Calculated properties

Pt₂GeSi (Pmn2₁), (1 0 1) surface; RPBE (remark: on the Si side of (101), next to Si); final-state energy EFS for H₂ dissociation (adjacent fragments, RPBE) -1.15 eV
Cu3TiTe4 (P-43m), (100) surface; RPBE (remark: on (100), next to Te); final-state energy EFS for H₂ dissociation (adjacent fragments, RPBE) 0.65 eV